Calculated properties

PET-OMat-S (machine-learned potential) gives cubic intermetallic NbLi7 in Fm-3m a volume of 18.8 Å^3/atom.
r²SCAN gives rhombohedral intermetallic W6Ru7 in R-3m a volume of 14.9 Å^3/atom.
MACE-MPA-0 (machine-learned potential) predicts that trigonal IrCoPbO6 (iridium cobalt lead oxide) in P-31m has a volume of 12.3 Å^3/atom.
r²SCAN predicts that rhombohedral intermetallic La3Cu7Pd2 in R-3m has a volume of 17.4 Å^3/atom.
HSE06 predicts that orthorhombic intermetallic MgLi5Mn3Ni3 in Imm2 has a volume of 14.2 Å^3/atom.
HSE06+D3(BJ) predicts that orthorhombic SO2Cl2 in Fdd2 has a volume of 21.0 Å^3/atom.
PET-MAD-S 1.6 (machine-learned potential) gives orthorhombic Sr2TaNO3 in Immm (pressure: 8 GPa) a volume of 14.0 Å^3/atom.
MACE-MPA-0 (machine-learned potential) gives orthorhombic TiNi2Si6 (titanium nickel silicide) in Immm (biaxial ε∥ = +1%, (010) plane) a volume of 14.2 Å^3/atom.